Within HSE06-D3(BJ)//r2SCAN+rVV10, the reaction O-Mn(C5H5)* + N2H4 → O-Mn(NHNH2)* + CpH (co-reactant's ligand exchange; following O-H* + MnCp2 → O-Mn(C5H5)* + CpH; the grafted Mn is bonded to one O and one OH of the surface) on silanol-terminated SiO2(101) in the α-cristobalite structure, αOH = 4.9 OH/nm² (single silanols only) (lateral cell area of 1.63 nm²) (remark: not checked against measurements; the reference surface isn't in its lowest form) is found to have an adsorption energy before reaction (negative if bound) of -1.04 eV and a reaction energy (from the separated reactants to the separated products, at the best site found) of 1.00 eV.